Calculated properties

vanadium disilicide (No. 180), vanadium interstitial / r2SCAN + transition-state theory with r2SCAN vibrations (remark: this method missed its lab check on diffusion in compounds) / log10 of the defect diffusion coefficient along the c axis in cm²/s at 300 °C: -12.6